{"compound": "Co9 Nb2 W1", "space_group": "No. 123", "method": "r²SCAN", "reflectance (450 nm) [%]": 68, "reflectance (550 nm) [%]": 66, "reflectance (633 nm) [%]": 66, "reflectance (650 nm) [%]": 66}
{"compound": "MgRhIn4", "space_group": "I4/mcm", "method": "r²SCAN", "reflectance (450 nm) [%]": 57, "reflectance (550 nm) [%]": 58, "reflectance (633 nm) [%]": 56, "reflectance (650 nm) [%]": 56}
{"compound": "Ge1 La1 Ni1 Si2", "space_group": "No. 107", "method": "r²SCAN", "reflectance (450 nm) [%]": 55, "reflectance (550 nm) [%]": 57, "reflectance (633 nm) [%]": 57, "reflectance (650 nm) [%]": 57}
{"compound": "Ga1 Mn1 Pd1 Zn1", "space_group": "No. 216", "method": "r²SCAN", "reflectance (450 nm) [%]": 36, "reflectance (550 nm) [%]": 37, "reflectance (633 nm) [%]": 52, "reflectance (650 nm) [%]": 53}
{"compound": "Sc3Pd4Zn", "space_group": "R-3m", "method": "r²SCAN", "reflectance (450 nm) [%]": 26, "reflectance (550 nm) [%]": 41, "reflectance (633 nm) [%]": 53, "reflectance (650 nm) [%]": 58}
{"compound": "CaGaF6", "space_group": "Fm-3m", "method": "r²SCAN", "reflectance (450 nm) [%]": 4, "reflectance (550 nm) [%]": 1, "reflectance (633 nm) [%]": 0.0, "reflectance (650 nm) [%]": 0.0}
{"compound": "La2 Rh1 Sn3", "space_group": "No. 8", "method": "r²SCAN", "reflectance (450 nm) [%]": 49, "reflectance (550 nm) [%]": 50, "reflectance (633 nm) [%]": 55, "reflectance (650 nm) [%]": 55}
{"compound": "Sc5 Se4 Zn1", "space_group": "No. 87", "method": "r²SCAN", "reflectance (450 nm) [%]": 35, "reflectance (550 nm) [%]": 41, "reflectance (633 nm) [%]": 46, "reflectance (650 nm) [%]": 47}
{"compound": "Co1 Hf1 Mn1 Nb1", "space_group": "No. 216", "method": "r²SCAN", "reflectance (450 nm) [%]": 57, "reflectance (550 nm) [%]": 54, "reflectance (633 nm) [%]": 55, "reflectance (650 nm) [%]": 55}
{"compound": "Au1 C1 Nb1 Ti2", "space_group": "No. 123", "method": "r²SCAN", "reflectance (450 nm) [%]": 52, "reflectance (550 nm) [%]": 54, "reflectance (633 nm) [%]": 54, "reflectance (650 nm) [%]": 53}
{"compound": "Ag1 In1 Pd1 Ti1", "space_group": "No. 216", "method": "r²SCAN", "reflectance (450 nm) [%]": 44, "reflectance (550 nm) [%]": 41, "reflectance (633 nm) [%]": 42, "reflectance (650 nm) [%]": 43}
{"compound": "UMoC2", "space_group": "Pnma", "method": "r²SCAN", "reflectance (450 nm) [%]": 47, "reflectance (550 nm) [%]": 47, "reflectance (633 nm) [%]": 50, "reflectance (650 nm) [%]": 51}
{"compound": "Mg3 Pt2 Sn1", "space_group": "No. 26", "method": "r²SCAN", "reflectance (450 nm) [%]": 59, "reflectance (550 nm) [%]": 69, "reflectance (633 nm) [%]": 74, "reflectance (650 nm) [%]": 74}
{"compound": "NpAs2", "space_group": "P4/nmm", "method": "r²SCAN", "reflectance (450 nm) [%]": 43, "reflectance (550 nm) [%]": 51, "reflectance (633 nm) [%]": 49, "reflectance (650 nm) [%]": 49}
{"compound": "Ba3In3Al2", "space_group": "Cmcm", "method": "r²SCAN", "reflectance (450 nm) [%]": 60, "reflectance (550 nm) [%]": 55, "reflectance (633 nm) [%]": 54, "reflectance (650 nm) [%]": 55}
{"compound": "Au1 In1 Mg5", "space_group": "No. 123", "method": "r²SCAN", "reflectance (450 nm) [%]": 75, "reflectance (550 nm) [%]": 68, "reflectance (633 nm) [%]": 73, "reflectance (650 nm) [%]": 72}